Compound	Symmetry	Case	Method	Result
delta-AlO(OH)	Pmn21, #31	temperature: 600 K	r²SCAN	phononic part of the thermal conductivity for heat flow along the crystallographic a axis 17 W/(m K); κ_lat (b axis) 9.9 W/(m K); lattice thermal conductivity κ_l in the c direction 11 W/(m K)
B2 Mg1 O6 Sr2	C2/m, #12	conduction electrons	r²SCAN + SOC	absolute Seebeck coefficient S(T = 600 K) at doping level N = 1e+18 cm⁻³ -545 μV K⁻¹; absolute Seebeck coefficient S(T = 600 K) at doping level N = 1e+19 cm⁻³ -348 μV K⁻¹; absolute Seebeck coefficient S(T = 600 K) at doping level N = 1e+20 cm⁻³ -169 μV K⁻¹; absolute Seebeck coefficient S(T = 600 K) at doping level N = 1e+21 cm⁻³ -69 μV K⁻¹
Ba4 S3 Se1	P2/m, #10	temperature: 300 K	r²SCAN+rVV10	percentage ratio of third-order to harmonic forces under classical thermal sampling 19; four-phonon scattering as a percentage of all scattering of heat-carrying phonons 6; coherence contribution to lattice thermal conductivity in percent 3
Al1 Ba2 Cu2 F12	P-1, #2	-	r²SCAN	vibrational free energy at 50 K 51 meV atom⁻¹; vibrational free energy at 100 K 48 meV atom⁻¹; vibrational free energy at 200 K 36 meV atom⁻¹; vibrational free energy at 298 K 14 meV atom⁻¹; vibrational free energy at 600 K -91 meV atom⁻¹; vibrational free energy at 1000 K -287 meV atom⁻¹